With HSE06 on r2SCAN+rVV10 geometries, we obtain for zincblende ZnO with 25% Cd cation substitution (stress-free, one quasi-random Zn36Cd12O48 cell) (remark: not checked against measurements) a VBO vs. wurtzite phase, anion-site alignment of 0.00 eV and a LUMO level relative to the wurtzite phase's LUMO, aligned at the anions of -0.12 eV.

With HSE06 on r2SCAN+rVV10 geometries, we obtain for zincblende Al$_{0.83}$Sc$_{0.17}$N with 2.08% Lu cation substitution (stress-free, one quasi-random Al39Sc8LuN48 cell) (remark: not checked against measurements) a VBO vs. wurtzite phase, anion-site alignment of -0.03 eV and a LUMO level relative to the wurtzite phase's LUMO, aligned at the anions of -0.99 eV.